Computed values

formula  symmetry  functional  remark  magnetic moment per atom [μB/atom]
CaTaWC  Amm2  r²SCAN  -  0.0
trigonal Cu₅GaO₃S  P3̄m1  r2SCAN+rVV10  -  0.0
orthorhombic CaMo intermetallic  Cmcm  r²SCAN  -  0.0
monoclinic KTcO(AsO₄)  C2/c  r²SCAN  -  0.0
SiSe2  I-42d  r2SCAN+rVV10  -  0.0
KFe2Sb2  Cmmm  r²SCAN  -  0.0
tetragonal La₂CuMnAsO₂Te  P4/nmm  r²SCAN  -  0.0
BiGa2O5  Pmc21  r2SCAN+rVV10  -  0.0
monoclinic Ca₂PtGeP₄  P2/c  r²SCAN  -  0.0
monoclinic MoOBr₂  C2/m  r2SCAN+U+rVV10  -  0.0
monoclinic AgNOF₄  P2₁/c  r²SCAN  -  0.0
orthorhombic Cr₂SnTe₅ (chromium tin telluride)  Cmcm  r2SCAN+rVV10  -  0.6
Ba2CuNbO6  I41/amd  r²SCAN  -  0.0
orthorhombic ThCo₂ intermetallic  Cmmm  r²SCAN  -  0.0
trigonal BaGa₄O₇ (barium gallium oxide)  P3̄1c  r²SCAN  -  0.0
orthorhombic WCoB (tungsten cobalt boride)  Pnma  r²SCAN  -  0.0
monoclinic Na₂NiTi₆N₉ (sodium nickel titanium nitride)  C2/m  r²SCAN  -  0.0
orthorhombic CsFe₂P₄ (cesium iron phosphide)  Fddd  r²SCAN  -  0.0
orthorhombic Bi₄O₅S  Pbcn  r²SCAN  -  0.0
triclinic Bi₂TeSe₅  P1̄  r2SCAN+rVV10  -  0.0
tetragonal ZnBe₂S₃ (zinc beryllium sulfide)  I4̄m2  r2SCAN+rVV10  -  0.0
CaIrO3-type Al₂O₃  Cmcm  r²SCAN  -  0.0
Ni2WAl  P-1  r²SCAN  the magnetic order is undecided  0.0
trigonal YInN₂ (yttrium indium nitride)  P3m1  r²SCAN  -  0.0
rhombohedral CsMgSc₇Cr₈F₄₈  R3m  r2SCAN+U  the magnetic order is undecided  0.0
monoclinic GeSi₂O₆  C2  r²SCAN  -  0.0
triclinic KIn₃Al₄Se₈ (potassium indium aluminum selenide)  P1  r2SCAN+rVV10  -  0.0
tetragonal Cr₂CoNi₂Be₂₀Al₅  I4̄m2  r²SCAN  -  0.2
Co2FeRuS5  C2/m  r2SCAN+rVV10  -  0.1
monoclinic SrPrTc₂O₅N  C2  r²SCAN  4f moments left out  0.0
cubic MgMn₂Al intermetallic  Fm3̄m  r²SCAN  -  1.8
BF3  P41212  r2SCAN+rVV10  -  0.0